Computed values

Crystal & Symmetry & Case & Functional & Enthalpy of solution of Ru substituting for Os [eV] & Heat of solution of ruthenium on the osmium sublattice at the solubility limit [eV] & Misfit volume of substitutional ruthenium on the osmium sublattice [Å3] \\
\hline
Os2B3 & #194 & dilute solid solution of ruthenium & DFT-r2SCAN & -0.90 & -0.05 & -0.6 \\